We ran RPBE//rev-vdW-DF2 on the reaction 1/2 [RhCl(CO)2]2(g) + 1/4 N2H4(g) → Rh(s) + 2 CO(g) + 1/4 N2(g) + HCl(g) (remark: this method missed its lab check, putting depositions too far uphill) and found that its Gibbs reaction energy at 200 °C, all gases at 1 bar each is -0.28 eV.